Simulation summary

| Compound | Symmetry | Functional | Cell volume per atom [A^3/atom] |
|---|---|---|---|
| Fr5PaSe5 | C2/m | r2SCAN+rVV10 | 41.7 |
| triple perovskite Sr3NiTa2O9 | - | r2SCAN+U | 12.8 |